formula & case & theory & remark & result \\
\hline
CdTe (space group F-43m) doped with 9.0×10²⁰ cm⁻³ N occupying 6.25% of the Te sublattice & periodic array of neutral dopants, at the undoped r2SCAN+rVV10 lattice, no spin-orbit coupling & HSE06 on r2SCAN geometries & this method missed its lab check & theoretical E$_g$(doped) − E$_g$(undoped), taken between host-like band edges -0.355 eV \\
(101) surface of α-cristobalite SiO$_2$ with a single-silanol density of 4.9 nm⁻² & O atom (in C10H26MoN3O; bonded to H and Mo; accepting 2 H bonds from O, donating an H bond to O) of the adsorbed product of the step O-Mo(NtBu)2(NMe2)* + H2O → O-Mo(NtBu)(NHtBu)(NMe2)(OH)* (earlier: Mo(NtBu)2(NMe2)2 binds at O-H and loses NMe2 as HNMe2), coverage 0.61 per nm² & r2SCAN on r2SCAN+rVV10 geometries & the product may have lower forms & ground-state Bader charge of O -1.31 e; Bader charge on core-ionised O, counting the hole's positive charge -0.84 e; Bader electron gain ΔN of the adsorbate in response to core ionization (overestimates the transferred charge) 0.16 \\